crystal	system	method	result
gaseous Mo(O)EtCl⁺	doublet, cation of: chloro(ethyl)oxomolybdenum	ωB97X-D3(BJ)	Hirshfeld spin pop. on Et 0.07; Hirshfeld spin population on the Cl atom 0.04
gaseous BMe2Et⁺	doublet, cation of: ethyldimethylborane	ωB97X-D3(BJ)	Hirshfeld spin pop. on Et 0.63
gaseous Ru(EtCp)Et(CO)⁺	doublet, cation of: carbonyl(ethyl)(ethylcyclopentadienyl)ruthenium	ωB97X-D3(BJ)	Hirshfeld spin pop. on Et 0.08; Hirshfeld spin on the bound CO 0.08